First-principles data

| formula | space group | method | result |
|---|---|---|---|
| monoclinic Co<sub>6</sub>Mn<sub>6</sub>Y | C2/m, monoclinic | DFT (PBE) | lattice constant a 11.78 Å; lattice constant b 4.716 Å; lattice constant c 8.313 Å; β of the conventional cell 134.8 ° |
| tetragonal TaGeSi | I4mm, tetragonal | DFT (PBE) | lattice constant a 3.344 Å; lattice constant c 8.379 Å; density 9.986 g/cm³; mean distance to the nearest neighbour 2.733 Å; shortest distance from Ta to its first shell of neighbours 2.722 Å; longest distance from Ta to its first shell of neighbours 2.841 Å |